We ran r2SCAN on an O vacancy with added 2 F near the interface of HfO2/SiO2 on Si(001) (0.1 Å into amorphous SiO2 from interface 1, the upper Si(001) face against SiO2) (remark: one site in one model; not checked against measurements) and found that its binding energy (positive if bound) relative to 2 separate atoms of interstitial F 6.5 Å into the Si (Fermi level at the VBM of Si) is 3.29 eV, its binding energy (positive if bound) relative to 2 separate atoms of interstitial F 6.5 Å into the Si (Fermi level at mid-gap of Si) is 4.05 eV and its binding energy (positive if bound) relative to 2 separate atoms of interstitial F 6.5 Å into the Si (Fermi level at the CBM of Si) is 4.24 eV.